Calculated properties

DFT (LDA) predicts that rock-salt NaI has a highest phonon frequency as q → 0 including the nonanalytic term of 180 1/cm and a LO(Γ) frequency of 180 1/cm. In the lab, NaI (Fm-3m) shows a zone-centre LO phonon of 176 cm⁻¹ (NaCl type).
revPBE predicts that tetragonal Na$_{3}$PS$_{4}$ (P$\bar{4}$2$_{1}$c, no. 114) has a highest phonon frequency as q → 0 including the nonanalytic term of 536 1/cm.
rVV10 gives rock-salt LaS (Fm-3m) (remark: the same as without the splitting, since it is a metal in rVV10) a highest phonon frequency as q → 0 including the nonanalytic term of 251 1/cm.
revPBE gives zincite (ZnO) a highest phonon frequency as q → 0 including the nonanalytic term of 509 1/cm. In the lab, it shows a zone-centre LO phonon of 574 cm⁻¹ (wurtzite, A1, bulk sample, Raman spectroscopy).
PBEsol, harmonic, on the crystal relaxed again in that gives cubic SrTiO$_{3}$ (Pm$\bar{3}$m, no. 221) a highest phonon frequency as q → 0 including the nonanalytic term of 764 1/cm.
DFT-PBEsol gives Nb$_{2}$CAs MAX phase (remark: the same as without the splitting, since it is a metal in PBEsol) a highest phonon frequency as q → 0 including the nonanalytic term of 627 1/cm.
RPBE predicts that brucite Mg(OH)$_{2}$ (P$\bar{3}$m1, no. 164) (remark: it relaxed far from the starting structure) has a highest phonon frequency as q → 0 including the nonanalytic term of 3794 1/cm.
DFT-PBE gives scheelite-type SrMoO$_{4}$ a highest phonon frequency as q → 0 including the nonanalytic term of 884 1/cm.
RPBE gives KTaO$_{3}$ (Pm$\bar{3}$m, no. 221) a highest phonon frequency as q → 0 including the nonanalytic term of 733 1/cm.
vdW-DF3-opt2 predicts that rock-salt EuSe (remark: the same as without the splitting, since it is a metal in vdW-DF3-opt2) has a highest phonon frequency as q → 0 including the nonanalytic term of 147 1/cm. Experiment gives it a zone-centre LO phonon of 176 cm⁻¹ (cubic, 4.2 K, Raman scattering).
revPBE+D3 gives orthorhombic K$_{3}$SbS$_{4}$ a highest phonon frequency as q → 0 including the nonanalytic term of 375 1/cm.
DFT-PBE predicts that Cs$_{2}$AgBiBr$_{6}$ double perovskite has a highest phonon frequency as q → 0 including the nonanalytic term of 161 1/cm.